DFT results

Compound, Space group, Theory, Opposite-spin valence band edge below the VBM [eV], Spin splitting between the conduction band edges [eV]
vanadium borate (VBO3), P21/m, r²SCAN+U, 1.62, 1.23
MnH6S4O16, P21/c, r²SCAN+U+rVV10, 1.38, 0.19
InTiSnCl6, C2, r²SCAN+U+rVV10, 0.55, 0.58
Ni3Tl2F8, C2/m, r²SCAN+U, 0.09, 0.27